α-cristobalite SiO2(101) with 4.9 single silanols per nm², band of the bend of CH bonded to two C and Hf (the 2nd highest in wavenumber of 5 such; 2 modes per cell) at the reacting site after the step O-Hf(C5H5)2Cl* + H2O → O-Hf(C5H5)2(OH)* + HCl (earlier: HfCp2Cl2 binds at O-H and loses Cl as HCl), 1.6 nm² cell | GGA-PBEsol (remark: not checked against measurements; another conformer than in r2SCAN+rVV10; the product may have lower forms; rough, from few k-points) | IR intensity per cell summed over both in-plane directions 1.1 km/mol
hydroxylated α-Al2O3(0001), with 15.3 bridging OH per nm², band of the O-H stretch of hydrogen-bonded OH bonded to two Al and Ti (the higher in wavenumber of 2 such; one mode per cell) at the reacting site after the step O-SiMe3* + TiCl4 → O-TiCl3* + SiMe3Cl (earlier: SiMe3(NMe2) binds at O-H and loses NMe2 as HNMe2), 1.4 nm² cell | rev-vdW-DF2 (remark: not checked against measurements; the product may have lower forms) | infrared band strength per cell for out-of-plane polarisation 3.0 km/mol
bare Ir(111), band of the antisymmetric deformation of CH3 bonded to Al and Ir (the lower in wavenumber of 2 such; one mode per cell) at the reacting site before the step Cl* + AlMe2* → AlMe2Cl (earlier: AlMe2Cl monomer dissociates at its bond to Cl), 1.0 nm² cell | r2SCAN+rVV10 (remark: not checked against measurements) | infrared band strength per cell for out-of-plane polarisation 0.0 km/mol
Si(100)-(2×1)-H phase with all dimers doubly occupied as H–Si–Si–H, band of the bend of CH bonded to two C (the lower in wavenumber of 2 such; 2 modes per cell) at the reacting site after the step Si-H* + Ir(acac)3 → Si-Ir(acac)2* + Hacac, 1.2 nm² surface cell | GGA-PBEsol (remark: not checked against measurements; the product may have lower forms) | infrared band strength per cell for out-of-plane polarisation 17 km/mol
amorphous Si3N4 with 4.3 NH2 and 4.3 NH per nm², band of the Si-N stretch of NH2 bonded to Si (the lower in wavenumber of 2 such; 2 modes per cell) at the reacting site after the step N-H* + SiMe3(NMe2) → N-SiMe3* + HNMe2, 1.2 nm² cell | r2SCAN+rVV10 (remark: not checked against measurements; one small patch, and a learned potential made the glass; the product may have lower forms) | infrared band strength per cell for out-of-plane polarisation 5.3 km/mol
4H-SiC(0001):OH (1 OH per top Si), band of the bend of OH bonded to Si (the higher in wavenumber of 2 such; one mode per cell) at the reacting site before the step O-H* + HfCl4 → O-HfCl3* + HCl, 1.0 nm² surface cell | GGA-PBEsol (remark: not checked against measurements; an idealized termination; rough, from few k-points) | IR intensity per cell summed over both in-plane directions 1500 km/mol
uncovered (110) face of molybdenum, band of the umbrella of CH3 bonded to C (one mode per cell) at the reacting site after the step Pt(MeCp)Me3 → Pt(MeCp)Me2* + Me*, 1.1 nm² surface cell | rev-vdW-DF2 (remark: not checked against measurements; other bonds also changed, which the equation doesn't show; the product may have lower forms) | infrared band strength per cell for out-of-plane polarisation 0.3 km/mol
amorphous InGaZnO<sub>4</sub> with 6.9 OH/nm², band of the W-O stretch of O bonded to Ga and W (mixed with the Ga-O stretch of O bonded to Ga and W; one mode per cell) at the reacting site before the step O-WF5* + H2O → O-WF4(OH)* + HF (earlier: WF6 binds at O-H and loses F as HF), 1.2 nm² surface cell | GGA-PBEsol (remark: not checked against measurements; one small patch, and a learned potential made the glass) | infrared band strength per cell for out-of-plane polarisation 25 km/mol
bare monoclinic HfO2(-111), band of the Mo-Cl stretch of Cl bonded to Mo (one mode per cell) at the reacting site after the step MoCl5 → MoCl4* + Cl*, 1.3 nm² cell | GGA-PBEsol (remark: not checked against measurements; the product may have lower forms) | infrared band strength per cell for out-of-plane polarisation 55 km/mol
AlN(0001) covered by 3/4 ML OH + 1/4 ML H<sub>2</sub>O at Al atop sites, band of the bend of OH bonded to Al (mixed with the torsion of OH2 bonded to Al; Al-O stretch of OH bonded to Al; the lower in wavenumber of 2 such; 5 modes per cell), 1.0 nm² surface cell | r2SCAN+rVV10 (remark: not checked against measurements; the slab has an unscreened polarization field; noisy force constants) | infrared band strength per cell for out-of-plane polarisation 75 km/mol
uncovered (111) face of rhodium, band of the in-plane vibration of H bonded to three Rh (the higher in wavenumber of 2 such; one mode per cell) at the reacting site after the step H2O → OH* + H* (H2O dissociates at a bond to H), 1.0 nm² surface cell | GGA-PBEsol (remark: not checked against measurements; the product may have lower forms) | infrared band strength per cell for out-of-plane polarisation 0.0 km/mol